As4CdGa4Se in Cm / r2SCAN / hole mass (harmonic mean over directions) 0.116 m_e
Ga2S2Te in I41md, (110)-plane biaxial strain: -2% / r2SCAN (remark: doubtful) / hole mass (harmonic mean over directions) 0.573 m_e
C2Cl4N3P in Cmcm, uniaxial strain ∥ [001]: -2% / LDA (remark: doubtful) / hole mass (harmonic mean over directions) 2.255 m_e
CdPO2F in P21/m / r2SCAN+D3(BJ) / hole mass (harmonic mean over directions) 1.448 m_e